First-principles data

DD-PBE0 run on an O vacancy in amorphous InGaZnO4 (cooled at 3 K/ps), 168-atom sample no. 5, Fermi level at the conduction band minimum, against ½O2 (remark: a learned potential made the glass; not checked against measurements) finished: lowest formation energy plus long-range migration barrier (charge +2) = 4.57 eV